Calculated properties

1. CH3CH(CH3)CH2CH(CH3)CH3* → CH3CH(CH3)CH2C(CH3)CH3* + H* on Ru(10-15): rev-vdW-DF2 C-H distance in the transition state (breaking bond) 1.43 Å, magnitude of the transition state's imaginary frequency (rigid slab) 678 cm-1, net Bader charge on the adsorbate in the transition state -0.02 e, zero-point correction to the forward barrier -0.17 eV